First-principles data

Task: estimate the HSE result for Cd on Ta's site in Ta3N5 in Cmcm (on the 8f site with 6 N neighbours at a mean 2.09 Å) (remark: this charge state isn't settled).
Answer: nearest-neighbour Cd–N distance, charge state -3 2.10 Å and displacement of Cd from the lattice site in charge state -3 0.17 Å